DFT results

- Ti4AuZnC2 [P-6m2], B dopant on a C site, substitution level 1/8: r²SCAN+SOC density of states N(E) averaged over approximately EF ± 0.4 eV 0.656 states/eV per atom
- infinite-layer SrCuO2 [P4/mmm], Ba substituting for Sr, 1 in 8: r²SCAN+SOC density of states N(E) averaged over approximately EF ± 0.4 eV 0.184 states/eV per atom
- MgHf4N5 [I4/m], neutral Hf vacancy, 30-atom cell: DFT (PBEsol) density of states N(E) averaged over approximately EF ± 0.4 eV 0.171 states/eV per atom
- HfTiPd [Pnma]: DFT (PBEsol) density of states N(E) averaged over approximately EF ± 0.4 eV 1.179 states/eV per atom
- GeSi7 [R-3m], As substituting for Ge, under +0.8% of biaxial strain in the (0001) plane ({111} on the underlying cubic axes), 1 in 4: revTPSS density of states N(E) averaged over approximately EF ± 0.4 eV 0.438 states/eV per atom
- V2MoIr [Fm-3m], Pt dopant on an Ir site, substitution level 1/8: r2SCAN meta-GGA density of states N(E) averaged over approximately EF ± 0.4 eV 1.105 states/eV per atom
- Ca3ZnN [Pm-3m]: HSE12s density of states N(E) averaged over approximately EF ± 0.4 eV 0.502 states/eV per atom, Hill shear modulus 35.31 GPa, Hill-averaged Young's modulus 85.69 GPa, elastic tensor component C11 93.10 GPa, elastic tensor component C12 28.21 GPa, elastic tensor component C44 37.36 GPa
- BaCaPd10 [Pmmm]: DFT (PBEsol) density of states N(E) averaged over approximately EF ± 0.4 eV 0.849 states/eV per atom